DFT results

Calculations on a (110)-oriented film of Ti2MoAl (about 14 Å thick, with Ta for the outermost Ti) with PBEsol yield an average nearest-neighbour interatomic distance of 2.676 Å, a separation of the outermost nuclei along the surface normal of 12.18 Å and a d_NN between a substituted site and the rest of the film of 2.627 Å. With r2SCAN, we obtain for the (100) surface of BaNiSnGe2 in I4mm (6.9 Å film) an average nearest-neighbour interatomic distance of 2.630 Å, a separation of the film's two opposite outermost atomic planes of 4.950 Å and a minimum interatomic distance of 2.294 Å. Calculations on a rhombohedral In2Ga2BAs5(11-20) slab in R3m, rhombohedral (8.0 Å film) with r2SCAN yield an average nearest-neighbour interatomic distance of 2.359 Å, a separation of the film's two opposite outermost atomic planes of 7.074 Å and a minimum interatomic distance of 2.031 Å. Calculations on the (101) surface of SmCo2Ge2 in I4/mmm (11.0 Å film) with PBEsol yield an average nearest-neighbour interatomic distance of 2.410 Å, a separation of the film's two opposite outermost atomic planes of 10.24 Å and a minimum interatomic distance of 2.208 Å. Calculations on a (010)-oriented film of ScZrZn2 (about 14 Å thick ({110} on the underlying cubic axes), with Li for the outermost Sc) with PBEsol yield an average nearest-neighbour interatomic distance of 2.786 Å, a separation of the outermost nuclei along the surface normal of 11.77 Å and a d_NN between a substituted site and the rest of the film of 2.833 Å. Calculations on the (11-20) surface of Zr3N4 in R-3m (3.4 Å film) with HSE06 yield an average nearest-neighbour interatomic distance of 1.957 Å, a separation of the film's two opposite outermost atomic planes of 2.048 Å and a minimum interatomic distance of 1.943 Å. Calculations on an orthorhombic AuIn(0 0 1) slab in Cmcm, orthorhombic (10.7 Å film) with r2SCAN yield an average nearest-neighbour interatomic distance of 2.807 Å, a separation of the film's two opposite outermost atomic planes of 8.621 Å and a minimum interatomic distance of 2.782 Å. Calculations on a 2D sheet of monoclinic Sn2PtS6 in C2/m, monoclinic (1 layer) with r2SCAN+D3(BJ) yield an average nearest-neighbour interatomic distance of 2.463 Å, a separation of the outermost nuclei along the surface normal of 2.980 Å, a lattice parameter a of 3.617 Å and a lattice constant b of 18.69 Å. Calculations on the (010) surface of Rb2CuVS4 in Fddd (9.9 Å film) with HSE06 yield an average nearest-neighbour interatomic distance of 2.433 Å, a separation of the film's two opposite outermost atomic planes of 9.057 Å and a minimum interatomic distance of 2.128 Å. With PBEsol, we obtain for a (110)-oriented film of La3RhAu (about 12 Å thick (on the ordered crystal's own axes), with Ce for the outermost La) an average nearest-neighbour interatomic distance of 2.761 Å, a separation of the outermost nuclei along the surface normal of 9.884 Å and a d_NN between a substituted site and the rest of the film of 2.451 Å. With r2SCAN, we obtain for a tetragonal Y4Ga2O(1 0 0) slab in I4/mmm, tetragonal (6.7 Å film) an average nearest-neighbour interatomic distance of 2.618 Å, a separation of the film's two opposite outermost atomic planes of 4.968 Å and a minimum interatomic distance of 2.266 Å. Calculations on a rhombohedral Ge9C(11-20) slab in R3m, rhombohedral (5.8 Å film) with r2SCAN yield an average nearest-neighbour interatomic distance of 2.286 Å, a separation of the film's two opposite outermost atomic planes of 4.861 Å and a minimum interatomic distance of 1.530 Å. With r2SCAN, we obtain for a monoclinic Ca2Pd2In3(0 0 1) slab in C2/m, monoclinic (13.6 Å film) an average nearest-neighbour interatomic distance of 2.807 Å, a separation of the film's two opposite outermost atomic planes of 12.60 Å and a minimum interatomic distance of 2.727 Å. With PBEsol, we obtain for a monoclinic Co2Pt(1 0 0) slab in C2/m, monoclinic (15.4 Å film) an average nearest-neighbour interatomic distance of 2.500 Å, a separation of the film's two opposite outermost atomic planes of 14.01 Å and a minimum interatomic distance of 2.434 Å. With r2SCAN, we obtain for a tetragonal TaCuZn2(1 1 0) slab in P4mm, tetragonal (5.9 Å film) an average nearest-neighbour interatomic distance of 2.566 Å, a separation of the film's two opposite outermost atomic planes of 4.274 Å and a minimum interatomic distance of 2.481 Å. With HSE06, we obtain for an orthorhombic RbNa2Bi(1 0 0) slab in Pmmn, orthorhombic (10.9 Å film) an average nearest-neighbour interatomic distance of 3.296 Å, a separation of the film's two opposite outermost atomic planes of 8.392 Å and a minimum interatomic distance of 3.072 Å. Calculations on the (100) surface of Zr5Cu2Al in I4/mmm (10.7 Å film) with r2SCAN yield an average nearest-neighbour interatomic distance of 2.788 Å, a separation of the film's two opposite outermost atomic planes of 8.757 Å and a minimum interatomic distance of 2.654 Å. Calculations on a hexagonal Ta4SnC2P(11-20) slab in P-6m2, hexagonal (6.5 Å film) with r2SCAN yield an average nearest-neighbour interatomic distance of 2.273 Å, a separation of the film's two opposite outermost atomic planes of 5.419 Å and a minimum interatomic distance of 2.085 Å. With r2SCAN, we obtain for a cubic AgInSn(1 1 0) slab in F-43m, cubic (7.0 Å film) an average nearest-neighbour interatomic distance of 2.852 Å, a separation of the film's two opposite outermost atomic planes of 4.814 Å and a minimum interatomic distance of 2.813 Å. With r2SCAN, we obtain for a cubic Ti3Te(1 1 1) slab in Pm-3m, cubic (9.4 Å film) an average nearest-neighbour interatomic distance of 2.787 Å, a separation of the film's two opposite outermost atomic planes of 7.658 Å and a minimum interatomic distance of 2.741 Å. With r2SCAN, we obtain for a tetragonal ScZrTe(1 0 0) slab in P4/nmm, tetragonal (12.2 Å film) an average nearest-neighbour interatomic distance of 2.944 Å, a separation of the film's two opposite outermost atomic planes of 10.52 Å and a minimum interatomic distance of 2.916 Å. Calculations on a trigonal Pt3GeBi5(10-10) slab in P31m, trigonal (11.4 Å film) with r2SCAN yield an average nearest-neighbour interatomic distance of 2.613 Å, a separation of the film's two opposite outermost atomic planes of 9.673 Å and a minimum interatomic distance of 2.418 Å. With r2SCAN, we obtain for the (11-20) surface of La2AsSb in P63/mmc (4.4 Å film) an average nearest-neighbour interatomic distance of 2.944 Å, a separation of the film's two opposite outermost atomic planes of 2.360 Å and a minimum interatomic distance of 2.869 Å. Calculations on the (10-11) surface of AlB2-type CrB2 in P6/mmm (7.7 Å film) with PBEsol yield an average nearest-neighbour interatomic distance of 1.834 Å, a separation of the film's two opposite outermost atomic planes of 6.338 Å and a minimum interatomic distance of 1.650 Å. Calculations on a hexagonal V4AgGaC2(11-20) slab in P-6m2, hexagonal (4.3 Å film) with r2SCAN yield an average nearest-neighbour interatomic distance of 2.116 Å, a separation of the film's two opposite outermost atomic planes of 2.935 Å and a minimum interatomic distance of 1.915 Å. With r2SCAN, we obtain for the (11-20) surface of PdAuNiSn2 in P3m1 (6.5 Å film) an average nearest-neighbour interatomic distance of 2.611 Å, a separation of the film's two opposite outermost atomic planes of 4.766 Å and a minimum interatomic distance of 2.493 Å. Calculations on a hexagonal Hf2CBi(11-20) slab in P63/mmc, hexagonal (8.5 Å film) with r2SCAN yield an average nearest-neighbour interatomic distance of 2.409 Å, a separation of the film's two opposite outermost atomic planes of 7.848 Å and a minimum interatomic distance of 2.172 Å. Calculations on a (110)-oriented film of HfAuCuIn (about 9 Å thick, with Zn for the outermost Cu) with PBEsol yield an average nearest-neighbour interatomic distance of 2.773 Å, a separation of the outermost nuclei along the surface normal of 7.970 Å and a d_NN between a substituted site and the rest of the film of 2.844 Å. With r2SCAN, we obtain for a monoclinic Sr2NiGe2(0 1 0) slab in C2/m, monoclinic (6.4 Å film) an average nearest-neighbour interatomic distance of 2.641 Å, a separation of the film's two opposite outermost atomic planes of 4.611 Å and a minimum interatomic distance of 2.281 Å. With r2SCAN, we obtain for a hexagonal PbS(11-20) slab in P63/mmc, hexagonal (4.1 Å film) an average nearest-neighbour interatomic distance of 2.721 Å, a separation of the film's two opposite outermost atomic planes of 1.687 Å and a minimum interatomic distance of 2.721 Å. Calculations on a hexagonal Nb2IrAl3(10-10) slab in P63/mmc, hexagonal (13.4 Å film) with r2SCAN yield an average nearest-neighbour interatomic distance of 2.610 Å, a separation of the film's two opposite outermost atomic planes of 12.11 Å and a minimum interatomic distance of 2.463 Å. Calculations on a cubic SrPdSi(0 0 1) slab in P213, cubic (9.7 Å film) with r2SCAN yield an average nearest-neighbour interatomic distance of 2.580 Å, a separation of the film's two opposite outermost atomic planes of 8.392 Å and a minimum interatomic distance of 2.286 Å.